Simulation summary

FeCu3Ni3 [I4mm]
functional: r2SCAN meta-GGA
remark: without LO-TO splitting
top zone-centre optical mode: 282 1/cm

Si2H2Cl4 [P2_1/c], at 2 GPa
functional: DFT-LDA
remark: without LO-TO splitting
top zone-centre optical mode: 2198 1/cm

Fe5Pt4Co [P4/mmm]
functional: EAM (force field)
remark: without LO-TO splitting
top zone-centre optical mode: 294 1/cm

PdIn2Br4Cl2 [I4/mmm]
functional: PET-OMAD-S (machine-learned potential)
remark: without LO-TO splitting
top zone-centre optical mode: 340 1/cm

Cu3Se2 [R32]
functional: DFT (PBEsol)
remark: without LO-TO splitting
top zone-centre optical mode: 217 1/cm

MgIn2 [I4/mmm]
functional: r2SCAN meta-GGA
remark: without LO-TO splitting
top zone-centre optical mode: 187 1/cm

C10F4N4S4 [P2_1/c], on the lattice of C10H4N4S4
functional: PET-MAD-S 1.6+D3(BJ) (machine-learned potential)
remark: without LO-TO splitting
top zone-centre optical mode: 1595 1/cm

YPdAl5 [P4/mmm]
functional: rVV10
remark: without LO-TO splitting
top zone-centre optical mode: 316 1/cm